Simulation summary

compound, symmetry, method, computed minimum direct energy gap [eV], calculated density [g/cc], energy relative to competing phases [meV per atom]
CuCdGeO4, "Imma, no. 74", hybrid DFT (HSE06), 2.80, 6.49, 29